Calculated properties

r2SCAN gives Pd deposited on AlGaAs2 (110) an interfacial energy of -2.10 J m-2.